Computed values

Sc3Te4 in Pbam by HSE06 -> calculated electronic band gap 0.00 eV
Pu3PtNa3S8 in R-3m by HSE06 -> calculated electronic band gap 1.55 eV
AgSc2Y in P4mm by r2SCAN -> calculated electronic band gap 0.00 eV
Li2BaAsP in I4mm by HSE06 -> calculated electronic band gap 0.82 eV